Simulation summary

GaAl4N5 in I-4, +1% uniaxial strain along [110]; G0W0+BSE; BSE refractive index at 589 nm: 2.254
Zn3InAlS6 in R3; G0W0+BSE; BSE refractive index at 589 nm: 2.397